DFT results

When the (001) surface of SrHN in Cmcm (16.3 Å film) is calculated with mBEEF, the electron affinity is 1.35 eV.

We ran HSE on a (010) slab of monoclinic ZnBe2Se3 in Cc (11.3 Å film) and found that its calculated smallest direct gap is 3.826 eV.